Calculated properties

At the HISS level, an O vacancy with added 2 H near the interface of amorphous Al2O3 on amorphous SiO2 (1.2 Å into the amorphous Al2O3 from interface 1) (remark: one site in one model; the passivant doesn't stay bonded at the defect; includes a wider rearrangement of the stack; an unsure charge correction; the same calculation in HSE06 missed its lab check) shows a trap energy ET − EV for the +4/+2 transition, with respect to the a-Al2O3 valence band of 3.00 eV.
At the rev-vdW-DF2//r²SCAN+rVV10 level, the etch step (*Si)GeCl3 + H(g) → *Si• + GeHCl3(g) (H• breaking the last Ge-Si back bond, from the Ge side) on mono-H-terminated Si(111), one H per top-layer Si (1.15 nm² slab cell) (remark: r2SCAN+rVV10 missed its lab check on barriers; semilocal DFT tends to lower or remove radicals' barriers; the saddle covers only a later part of the step) shows an apparent activation barrier relative to the separated reactants of -0.46 eV.
According to transition-state theory on HSE06-D3(BJ)//r²SCAN+rVV10, the reaction O-H* + Hf(OtBu)4 → O-Hf(OtBu)3* + tBuOH (Hf(OtBu)4 = tetrakis(tert-butoxo)hafnium) at a full inhibitor layer of acetic acid (bound by AcOH + OH* → C2H3O2* + H2O; 6.7 per nm²), less one molecule per cell, on a-HfO2 slab with 6.7 surface OH per nm² (in-plane cell area 1.19 nm², pressure of the gas 10 Pa) (remark: not checked against measurements; a higher saddle may lie on the way; a surface atom is drawn up, over an unknown barrier; an unconfirmed saddle; one patch of a glass that a learned potential made; with estimated vibrations) has a log10 of the backward rate constant (s⁻¹) at 250 °C of 9.7 and a decadic logarithm of the reaction probability per incident molecule at 250 °C of -13.2.
According to PBE0-D3(BJ)//ωB97X-D3(BJ), the gas-phase dissociation GaH2(NMe3) → GaH(NMe3) + H (remark: not checked against measurements) has a 0 K bond dissociation energy of 1.97 eV.
According to ωB97M-V//ωB97X-D3(BJ), the gas-phase dissociation GaMe2Cl⁺ → GaMe2⁺ + Cl (remark: not checked against measurements) has a dissociation energy (T = 0 K) of 1.20 eV.
At the rev-vdW-DF2 level, the reaction AlH(Cp)* → AlH* + (Cp)* on Al/Ni-terminated NiAl(110) (remark: this method missed its lab check; the barrier may be too low, as DFT didn't follow the whole path) shows an activation barrier relative to the adsorbed reactant of 1.30 eV.
At the r²SCAN+rVV10 level, the reaction H* + H* → H2(g) (recombinative desorption) at the two atoms of one dimer (Si-H and Si-H) on otherwise adsorbate-free Si(001) 2×1 surface with one Sb atom in the subsurface directly under the adsorption site (in-plane supercell area 2.36 nm²) (remark: this method missed its lab check on barriers; a lower path may exist) shows an activation barrier of 2.60 eV and an Eb,rev referenced to the adsorbed products of 0.53 eV.
At the RPBE on rescaled r²SCAN geometries level, an isolated [110] nanowire with a diameter of 1.09 nm, made of Nb (#229) (24-atom repeat unit) (remark: functionals differ widely on its moments) shows a density of states at the Fermi level of 1.02 states/(eV atom).
According to PBE0-D3(BJ), the gas-phase reaction Al(iBu)Cl2 → AlHCl2 + Me2C=CH2 (remark: not checked against measurements) has a reaction enthalpy change, ΔH_rxn (298 K) of 123.9 kJ/mol and a reaction entropy at 298 K and 1 bar of 155 J/(mol K).
At the rev-vdW-DF2 level, a 4-layer stack of WSi2N4 in AbBcBbA BcCaCcB CaAbAaC AbBcBbA stacking (stacking notation starts at the bottom, capitals mark anions) (remark: not checked against measurements) shows a cell parameter a (kept at the isolated-layer value) of 2.909 Å, an interlayer binding energy per van der Waals gap of 23.63 meV/Å², an electrostatic potential of the top vacuum region relative to the bottom one of 419.7 mV and an OOP 2D polarization (positive when pointing up) of 3.716 pC/m.
According to PBEsol ΔSCF on r²SCAN+rVV10 geometries, a C atom (in CH3; bonded to 3 H, and to 3 Co of the surface; one of 2 alike) of reacted InMe3 (split into CH3In (on Co) and 2 × CH3 (on Co)) on clean Co(0001) surface (at a coverage of 1.19/nm²) (remark: not checked against measurements; other products may be lower) has a ΔBE(C 1s) vs. C bonded to 3 H and In in InMe3(g) (adsorbate-free surface work function added) of -0.36 eV.
At the B2GP-PLYP-D3(BJ)//ωB97X-D3(BJ) level, the dissociation of InCl(PH3) into In(PH3) and Cl in the gas phase (remark: not checked against measurements) shows a 0 K bond dissociation energy of 4.48 eV.
According to harmonic transition-state theory on RPBE//rev-vdW-DF2, cleavage of hydrogen from surface-bound CH3CHCH2, with CH3CHCH and H both staying adsorbed, on C54-TiSi2(111) terminated by silicon has a log10 of the backward rate constant in site⁻¹ s⁻¹ at 300 °C and unit coverages of 6.6 and a log10 of the reactive uptake coefficient per gas-surface collision at T = 300 °C of -12.5.
According to HSE06, a defect pair of a Si vacancy and an O interstitial defect in 4H-SiC (4H polytype, charge +1, spin 1/2, on the hexagonal site of Si, about Cs symmetry, nucleus: C with 4 Si at 1.88 to 1.89 Å, 2.88 Å from the atom with the most spin, mean of 2 alike) (remark: a lower, rearranged state exists) has a principal ¹³C hyperfine coupling constant of smallest magnitude of 15.2 MHz, a ¹³C hyperfine tensor eigenvalue with the second-largest absolute value of 15.4 MHz, a ¹³C hyperfine tensor eigenvalue with the largest absolute value of 27.7 MHz and a core-polarization correction to the ¹³C Fermi-contact hyperfine coupling of -3.97 MHz.
At the detailed balance with unit sticking on r²SCAN+rVV10//rev-vdW-DF2 level, C2H6 adsorbed on the (111) facet of NiSi2 with Si as the terminating layer (remark: the same calculation in rev-vdW-DF2 missed its lab check on binding energies) shows a lg(k_des/s⁻¹) at T = 200 °C of 12.0, a lg(k_des/s⁻¹) at T = 300 °C of 12.2 and a lg(k_des/s⁻¹) at T = 400 °C of 12.4.
According to rev-vdW-DF2 on r²SCAN+rVV10 geometries, lone platinum atom on a free-standing one-layer 1H-WSe2 membrane with one vacant Se column (two Se atoms missing) (remark: the same calculation in r2SCAN+rVV10 missed its lab check; the saddle is unconfirmed) has a ΔETS for atom permeation, referenced to the gas-phase atom of -3.35 eV and an energy of the penetration transition state referenced to the adatom on the pristine sheet of -0.68 eV.